Simulation summary

CsCl-type LiPd; DFT-r2SCAN; density 7.26 g/cm³; cohesive energy 3.23 eV atom⁻¹; total density of states (TDOS) at EF 0.28 per eV per atom
BaB2C4 in No. 38; DFT-r2SCAN; density 3.66 g/cm³; energy above the convex hull of competing phases 10 meV atom⁻¹; cohesive energy 6.70 eV atom⁻¹; total density of states (TDOS) at EF 0.01 per eV per atom
BaSrZr2O6 in No. 26; DFT-r2SCAN; density 5.80 g/cm³; energy above the convex hull of competing phases 11 meV atom⁻¹; cohesive energy 6.81 eV atom⁻¹
Hg3Tl in Pm-3m; DFT-r2SCAN; density 12.21 g/cm³; energy above the convex hull of competing phases -8 meV atom⁻¹; total density of states (TDOS) at EF 0.28 per eV per atom
Mg2Au2Sn in P-3m1; DFT-r2SCAN; density 8.86 g/cm³; energy above the convex hull of competing phases 88 meV atom⁻¹; cohesive energy 3.14 eV atom⁻¹; total density of states (TDOS) at EF 0.29 per eV per atom
CaZnGa in No. 44; DFT-r2SCAN; density 4.69 g/cm³; energy above the convex hull of competing phases -11 meV atom⁻¹; cohesive energy 2.62 eV atom⁻¹; total density of states (TDOS) at EF 0.32 per eV per atom
LiYIn2 in No. 63; DFT-PBEsol; density 6.05 g/cm³; total density of states (TDOS) at EF 0.37 per eV per atom
Hg3BrF5 in No. 8; r2SCAN+D4; density 8.46 g/cm³; energy above the convex hull of competing phases 58 meV atom⁻¹
Au2(SO4)3 in No. 112; r2SCAN+rVV10; density 3.31 g/cm³; cohesive energy 3.91 eV atom⁻¹
mercury(II) molybdate (HgMoO4) in No. 15; r2SCAN+D4; density 7.35 g/cm³; energy above the convex hull of competing phases -66 meV atom⁻¹
Li2ThMoN4 in No. 121; DFT-r2SCAN; density 6.82 g/cm³; cohesive energy 5.33 eV atom⁻¹
KHoTi2O6 in No. 57; DFT-r2SCAN; density 5.71 g/cm³; energy above the convex hull of competing phases 10 meV atom⁻¹
Cs2LiAlCl6 in Fm-3m; DFT-r2SCAN; density 3.30 g/cm³; energy above the convex hull of competing phases 38 meV atom⁻¹; cohesive energy 3.52 eV atom⁻¹
Ge2ICl3 in No. 6; r2SCAN+rVV10; density 3.58 g/cm³; energy above the convex hull of competing phases 52 meV atom⁻¹; cohesive energy 3.00 eV atom⁻¹
Ba3Sr2In5Bi in No. 187; DFT-r2SCAN; density 5.82 g/cm³; cohesive energy 2.84 eV atom⁻¹; total density of states (TDOS) at EF 0.12 per eV per atom
elpasolite Cs2NaSbCl6; r2SCAN+rVV10; density 3.40 g/cm³; energy above the convex hull of competing phases -4 meV atom⁻¹; cohesive energy 3.20 eV atom⁻¹
SbB2H6Br3 in Cm; r2SCAN+rVV10; density 2.95 g/cm³; energy above the convex hull of competing phases 37 meV atom⁻¹; cohesive energy 3.04 eV atom⁻¹
Ba2Mo3As3 in No. 187; r2SCAN+rVV10; density 6.83 g/cm³; energy above the convex hull of competing phases -57 meV atom⁻¹; cohesive energy 4.76 eV atom⁻¹; total density of states (TDOS) at EF 0.12 per eV per atom
K2SrZn2O4 in No. 12; DFT-r2SCAN; density 3.95 g/cm³; energy above the convex hull of competing phases 9 meV atom⁻¹; cohesive energy 3.83 eV atom⁻¹
TbGaSb2 in No. 20; r2SCAN+rVV10; density 7.78 g/cm³; energy above the convex hull of competing phases 74 meV atom⁻¹; total density of states (TDOS) at EF 0.19 per eV per atom
ZrTiGe in No. 129; DFT-r2SCAN; density 6.43 g/cm³; cohesive energy 5.58 eV atom⁻¹; total density of states (TDOS) at EF 0.447 per eV per atom
SrAs in No. 194; r2SCAN+rVV10; density 4.49 g/cm³; energy above the convex hull of competing phases 54 meV atom⁻¹; cohesive energy 3.75 eV atom⁻¹; total density of states (TDOS) at EF 0.18 per eV per atom
orthorhombic silicon phosphide; r2SCAN+rVV10; density 2.36 g/cm³; energy above the convex hull of competing phases -43 meV atom⁻¹; cohesive energy 4.35 eV atom⁻¹ [experiment: density = 2.4 g/cm³ (powder)]
trigonal potassium hexafluorogermanate; DFT-r2SCAN; density 3.50 g/cm³; cohesive energy 4.21 eV atom⁻¹ [experiment: density = 3.32 g/cm³]
BiCuO2 in P2/c; DFT-PBEsol; density 7.19 g/cm³
thorium nitride chloride (ThNCl) in No. 129; r2SCAN+rVV10; density 8.10 g/cm³; energy above the convex hull of competing phases -327 meV atom⁻¹; cohesive energy 6.67 eV atom⁻¹
Sc2GaC MAX phase; r2SCAN+rVV10; density 4.17 g/cm³; energy above the convex hull of competing phases 75 meV atom⁻¹; cohesive energy 5.43 eV atom⁻¹; total density of states (TDOS) at EF 0.60 per eV per atom
KClO2 in Cmcm; r2SCAN+rVV10; density 2.58 g/cm³; energy above the convex hull of competing phases 336 meV atom⁻¹; cohesive energy 2.82 eV atom⁻¹
Cu2ZrGa in No. 225; DFT-PBE; density 7.88 g/cm³; energy above the convex hull of competing phases 41 meV atom⁻¹; cohesive energy 4.27 eV atom⁻¹; total density of states (TDOS) at EF 0.31 per eV per atom
Li4Mg2AlSi in No. 166; DFT-r2SCAN; density 1.59 g/cm³; cohesive energy 2.40 eV atom⁻¹; total density of states (TDOS) at EF 0.206 per eV per atom
Ba2GaGe3F2 in P-4m2; DFT-PBEsol; density 5.76 g/cm³; total density of states (TDOS) at EF 0.10 per eV per atom
LaSiI in P-3m1; r2SCAN+rVV10; density 5.34 g/cm³; energy above the convex hull of competing phases -23 meV atom⁻¹; cohesive energy 4.78 eV atom⁻¹; total density of states (TDOS) at EF 0.29 per eV per atom